DFT (r2SCAN) predicts that ScCo6P4 in P-6m2, no. 187 has a ⟨q_Bader⟩(Sc) of 1.64 e, a ⟨q_Bader⟩(Co) of 0.13 e and a ⟨q_Bader⟩(P) of -0.61 e. DFT (r2SCAN) predicts that NbNiSn in F-43m, no. 216 has a heat of formation of -0.19 eV/atom. Experiment gives Na2NiAlF7 (Imma) a saturation moment per atom of 0.0136 μB (spontaneous moment, extrapolated to 0 K, magnetisation). r²SCAN+U predicts that Na2NiAlF7 in Imma, no. 74 has a magnetization M of 0.00 Bohr magnetons per atom. DFT (r2SCAN) predicts that Ba2AgGa4Ge3 in P-4m2, no. 115 has a density ρ of 6.35 g/cm³. r²SCAN+U+rVV10 gives Ni3O(OH)4 in P-3m1 a magnetization M of 0.00 Bohr magnetons per atom. r²SCAN+rVV10 predicts that C18H12CoN2S2 in P21/c has a B/G of 2.46, a speed of longitudinal sound waves of 3.72 km/s, a sound velocity v_T (shear mode) of 1.91 km/s, a Debye velocity of 2.14 km/s, a T_D of 298 K and a κ_ph,min of 0.92 W/m·K. r²SCAN+rVV10 gives C14H10ClN3Pt in C2/c, no. 15 a cohesive energy including spin-orbit coupling of 5.27 eV/atom. DFT (r2SCAN) predicts that Mg17IrAl11 in Cm, no. 8 has a Fermi-level density of states of 0.32 per eV per atom. DFT (r2SCAN) predicts that YAu3 in Fm-3m has a heat of formation of -0.70 eV/atom. r²SCAN+U shifted to the HSE06 gap gives Na3SmMn3O3(AsO4)3 in P6_3/m, no. 176 a refractive index perpendicular to the c axis at 589 nm of 1.84 and a refractive index n_c at 589 nm of 1.95. DFT (r2SCAN) predicts that Na2CaEuF8 in I-4m2, no. 119 has a fully spin-polarised energy range at the top of the valence band of 0.13 eV and an onset of opposite-spin states above the bottom of the conduction band of 4.00 eV. DFT (r2SCAN) gives Ba2Ca3Al5Si5 in P-6m2, no. 187 a CIELAB lightness L* of 69, an a* value of -5, a CIE b* of 3 and a CIE 1976 a,b chroma of 5. DFT (r2SCAN) gives Mn2AgAl3 in P4/mmm a calculated E_gap of 0.00 eV. DFT (r2SCAN) predicts that Zr5In2C3 in R-3m has an E_F-referenced center of mass of the occupied C 2p partial DOS of -3.06 eV. DFT (r2SCAN) predicts that CaYIr4Ge4 in P4/mmm, no. 123 has an average interband ε₂ between 800 and 2500 nm of 17. r²SCAN+U gives CuZrTiO5 in P2_12_12_1, no. 19 a heat of formation of -2.86 eV/atom. r²SCAN+U+rVV10 predicts that Cu3Zn(OH)6Cl2 in P-3m1 has a Cu atomic magnetic moment μ(Cu) of 0.73 μ_B and an O atomic magnetic moment μ(O) of 0.06 μ_B. DFT (r2SCAN) predicts that LaY3Co2 in C2/m, no. 12 has a logarithmic volume derivative of the magnetic moment of 1.71 and a bulk modulus of 39.9 GPa. r²SCAN+rVV10 gives MgZnSe2 in Pmn2_1, no. 31 an electron effective mass along a of 0.17 m₀, a conduction-band effective mass along c of 0.18 m₀ and a m_e* along b of 0.20 m₀. DFT (r2SCAN) predicts that CaLa4Y4 in P-1, no. 2 has a mean Ca Bader volume of 19.5 Å^3, a mean La Bader volume of 40.1 Å^3 and a mean Y Bader volume of 37.3 Å^3. DFT (r2SCAN) gives La8CoPt2 in C2/m, no. 12 a plasma energy of 2.10 eV, a square root of the mean-square Fermi velocity of 2.55 ×10⁵ m/s, a resistivity–mean free path product (ρλ) of 30.5 ×10⁻¹⁶ Ω m², a lowest plasma frequency ω_p of 1.86 eV, a maximum Drude plasma frequency of 2.34 eV and a resistivity–mean free path product along the best axis of 25.3 ×10⁻¹⁶ Ω m². r²SCAN+rVV10 gives C10H8N4O3S in P2_1, no. 4 an electron effective mass m* of 5.90 m₀. DFT (r2SCAN) predicts that Pt2PdIn in P4/mmm, no. 123 has a bandwidth of hyperbolic dispersion of 0.00 eV and an average interband ε₂ between 800 and 2500 nm of 31. DFT (r2SCAN) predicts that Zr6Os7Al16 in Fm-3m, no. 225 has an intensity reflection coefficient at 450 nm of 46 %, an intensity reflection coefficient at 550 nm of 53 %, an intensity reflection coefficient at 633 nm of 54 % and an intensity reflection coefficient at 650 nm of 54 %. DFT (r2SCAN) predicts that Sc2MgPt4Al in P4/mmm, no. 123 has a heat of formation of -1.16 eV/atom. r²SCAN+rVV10 gives BaZnS2 in Pnma, no. 62 an atomic volume of 25.7 Å^3/atom. hybrid DFT (HSE06) gives Ca5FeO6 in C2/m, no. 12 a calculated direct band gap of 3.46 eV. hybrid DFT (HSE06) gives Li3MnV(P2O7)2 in P1, no. 1 a calculated direct band gap of 3.31 eV. DFT (r2SCAN) predicts that Pd8Si2As in C2/m, no. 12 has a CIELAB lightness L* of 78, an a* value of -2, a CIE b* of 4 and a CIE 1976 a,b chroma of 4. DFT (r2SCAN) gives ScOF (scandium oxide fluoride) in P4_12_12, no. 92 a heat of formation of -3.98 eV/atom. r²SCAN+rVV10 predicts that C30H26MnN4O4S2 in P-1, no. 2 has a 2p-projected electron count per N site in the occupied bands of 3.4, an occupied N 2p band center relative to the valence band maximum of -5.65 eV, a 1s-projected electron count per H site in the occupied bands of 0.6, an occupied H 1s band center relative to the valence band maximum of -6.97 eV, a 3d-projected electron count per Mn site in the occupied bands of 5.2 and an occupied Mn 3d band center relative to the valence band maximum of -2.08 eV. DFT (r2SCAN) gives Rb2Sn(IO3)6 in R-3, no. 148 a bulk elastic modulus of 27 GPa.